crystal, system, functional, remark, result
reaction HF* → F* + H* on Si-terminated C54-TiSi2(111), -, rev-vdW-DF2, this method missed its lab check, barrier height from the adsorbed reactant to the transition state 0.28 eV; transition-state energy referenced to the vapor-phase reactant 0.07 eV
adsorbed SiF4 on Si-terminated Mo3Si(110), -, rev-vdW-DF2, this method missed its lab check on binding energies, "adsorption Gibbs free energy ΔG_ads(T, p) at T = 200 °C and p = 10 Pa, harmonic approximation 0.86 eV; adsorption Gibbs free energy ΔG_ads(T, p) at T = 300 °C and p = 10 Pa, harmonic approximation 1.07 eV; adsorption Gibbs free energy ΔG_ads(T, p) at T = 400 °C and p = 10 Pa, harmonic approximation 1.27 eV"
GaN (gallium(III) nitride), "As(N)–As(N) complex, in its lowest form at each charge", r2SCAN, not checked against measurements, "min eig(P_ij), elastic dipole tensor, q = +2, E_F − E_VBM = 0 (positive for expansion) 25.0 eV; P_2 (principal elastic dipole components ordered P_1 ≤ P_2 ≤ P_3, positive = expansive), q = +2, E_F = E_VBM 46.1 eV; P_max(q = +2, E_F = E_VBM), largest eigenvalue of the elastic dipole tensor (positive = expansion) 49.6 eV"
gaseous TaF3(OH), name: trifluoro(hydroxo)tantalum, ωB97X-D3(BJ), -, Hirshfeld partial charge on tantalum 0.84 e; q_Hirshfeld per F atom -0.24 e; net Hirshfeld charge of the hydroxide ligand -0.13 e; spin population (Hirshfeld) of the tantalum atom 0.88; spin population (Hirshfeld) of each fluorine atom 0.03; Hirshfeld N_α − N_β for the hydroxo ligand 0.03
Ru(0001) surface with a 1/4 ML p(2×2) oxygen adlayer in hcp hollow sites, "surface Ru atom (bonded to O and 9 Ru, and to S of the adsorbate; 1.1 Å below the adsorbate-free surface's top heavy atom; one of 2 alike) beside reacted SOCl2 (split into OS (on Ru) and 2 × Cl (on Ru)), coverage 0.99 per nm²", PBEsol ΔSCF on r2SCAN+rVV10 geometries, other products may be lower, "Ru 3d5/2 BE (vs. E_F, one-point calibration to experiment) 280.08 eV; Ru 3d5/2 chemical shift referenced to the substrate's own Ru 3d5/2 line 0.08 eV"
gas-phase ion-pair formation e⁻ + Ir(EtCp)(CO)2 → Ir(CO)2⁻ + EtCp⁺ + e⁻, -, PBE0-D3(BJ)//ωB97X-D3(BJ), not checked against measurements; a ground state's spin is unsure, thermochemical threshold at 0 K 9.92 eV
reaction Rh(cod)(Cp)* → Rh(cyclo[CH2CH2CHCHCH2CHCHCH])(Cp)* + H* on Rh(111) precovered with 1.3 (Cp) per nm², "1.57 nm² cell, cod: 1,5-cyclooctadiene", harmonic transition-state theory on RPBE//rev-vdW-DF2, "may be too fast, as any rise to the separated fragments isn't counted; the reactant is unbound in this method, so this means little", log10 of the forward rate constant in s⁻¹ at 200 °C 6.2; log10 of the forward rate constant in s⁻¹ at 300 °C 7.5; log10 of the forward rate constant in s⁻¹ at 400 °C 8.3
isolated slab with 8 metal-atom layers built from bulk P42/nmc HfO2 in the (100) orientation, "indexed on a 3.6 × 3.6 × 5.2 Å cell, with 1 × (O added as a peroxide) on each face per 37 Å² cell", one-shot HSE06 on r2SCAN+rVV10 orbitals and geometries, not checked against measurements; it may have no barrier to the lower form; only metastable, "surface formation energy (mean of both faces, relative to the crystal and free O2 at 0 K) 1.7 J/m^2; ΔE vs. bulk m-phase (P21/c) and free O2 at 0 K 638.4 meV per cation"